First-principles data

PBEsol run on CoSi2 in Fm-3m, randomly placed P atoms on Si sites, 2.9 per 100 lattice sites, or 4% of the Si sites finished: typical P–P nearest-neighbor distance = 4.15 Å, typical shortest P–Co distance for each P atom = 2.23 Å, typical shortest P–Si distance for each P atom = 2.66 Å, typical Co–Co nearest-neighbor distance = 3.73 Å, typical shortest Co–Si distance for each Co atom = 2.29 Å, typical Si–Si nearest-neighbor distance = 2.63 Å